First-principles data

formula  space group  case  functional  remark  result
orthorhombic TaCrMo₂P₄  Pmm2  -  PET-OMat-S (machine-learned potential)  without LO-TO splitting  highest-frequency Γ mode without LO–TO splitting 421 cm^-1
Pb2HfNbO6  Pmm2  -  PBEsol  -  enthalpy of formation -2.28 eV per atom
rhombohedral GeZrO₄  R3̄m  -  PBEsol  -  c13 207.7 GPa; c33 211.6 GPa; c44 183.9 GPa; Voigt-Reuss-Hill Poisson ratio ν_VRH 0.368; longitudinal acoustic velocity (polycrystalline average) 6.967 km s⁻¹; vt (polycrystal) 3.185 km s⁻¹
monoclinic CoPt₂NiSi₄  Pm  -3% uniaxial strain along [001]  WC  -  density of states within about 0.2 eV of the Fermi energy 0.259 states/eV per atom